First-principles data

pristine α-Al₂O₃(0001), surface Al atom (bonded to 3 O, and to Cl of the adsorbate; 0.3 Å above the adsorbate-free surface's top heavy atom) beside intact adsorbed MoOCl4, coverage 0.73 per nm²
functional: r2SCAN+rVV10
remark: partly dissociated, with a bond stretched by over 18%; a bond of the surface opens
shortest bond length Al-O: 1.72 Å
longest bond length Al-O: 1.74 Å
bond length Al-Cl (to the adsorbate): 2.37 Å